Compound & Symmetry & Functional & Remark & Result \\
\hline
ZnCu$_2$GeTe$_4$ & #40 & HSE12s & - & DOS near E$_F$ (about ±0.4 eV) 0.238 states/eV per atom \\
SnMnAgTlI$_6$ & #146 & DFT-r2SCAN & - & average electron effective mass 0.74 m₀ \\
CuCoRhMo & #216 & MACE-MPA-0 (machine-learned potential) & not the ground state & lowest zone-centre optic mode frequency (negative when imaginary) 158.5 cm-1 \\
BeZn6S7 & R3m & DFT-r2SCAN & - & median energy of optical transitions 6.944 eV \\